reaction Pt(CH3)2(cod)* + H* → Pt(CH3)(cod)* + CH4* on Pt(111), cod: 1,5-cyclooctadiene; rev-vdW-DF2; Pt-C distance in the transition state (breaking bond): 2.35 Å; C-H distance in the transition state (forming bond): 1.53 Å; magnitude of the transition state's imaginary frequency (rigid slab): 681 cm-1; net Bader charge on the adsorbate in the transition state: 0.53 e; zero-point correction to the forward barrier: -0.02 eV
the aqueous cleavage of the Si-O bond of Si(CH2Cl)(CH3)2-OSiH3 (a cluster model of a silylated oxide or low-k film) by HF, 3 further explicit waters, etchant at 1 mol/L, associative path; LC-ωPBE-D3(BJ)/SMD//B3LYP-D4 (remark: this method missed its lab check; the change with temperature is unreliable); log10 of the Eyring rate per bond in s⁻¹ (80 °C, 1 mol/L of etchant): -4.2